DFT results

Co3Ni2Rh (C2/m, no. 12) by r2SCAN+rVV10 -> net spin moment 1.33 μB per atom
CrVF5 (C2/c) by r²SCAN -> net spin moment 0.00 μB per atom [expt.: saturation moment per atom 0.123 μB]
CaZnSi (Pnma) by LAK -> net spin moment 0.00 μB per atom
Mg2Na2OS2 (I4/mmm, no. 139) by r2SCAN+rVV10 -> net spin moment 0.00 μB per atom
Co2NiP (I-4, no. 82) by r²SCAN -> net spin moment 0.69 μB per atom
Bi2CsRb2Tl3 (Cmcm, no. 63) by PBE -> net spin moment 0.00 μB per atom
Cs4CrAgAs3 (Pm) by r2SCAN+rVV10 -> net spin moment 0.00 μB per atom
PrPt3In5 (Amm2) by r²SCAN (remark: 4f moments left out) -> net spin moment 0.00 μB per atom